Calculated properties

| Compound | Symmetry | Case | Functional | Computed energy band gap [eV] |
|---|---|---|---|---|
| CsI₂F | P4/mmm, tetragonal | - | HSE06 | 2.36 |
| SbSeCl | P6₃mc, hexagonal | sheet, layer count 2 | HSE06+D3 | 1.14 |
| double perovskite CoFeLa₂O₆ | R3̄, rhombohedral | - | HSE06 | 2.94 |
| FeCo3Rh4As8 | Cm | - | HSE06 | 0.00 |
| InAg₄Sc₅ | P4/mmm, tetragonal | (110) surface plane, 9.6 Å thick film | HSE06 | 0.00 |
| Si4CGe3 | I-42m | (100) surface, 10.5 Å film | r2SCAN | 0.30 |
| CoPSe | Pbca | - | GW (G0W0 from PBEsol) | 1.19 |
| RuTa₅ | P4/mmm, tetragonal | (110) surface plane, 11.3 Å thick film | HSEsol+SOC | 0.00 |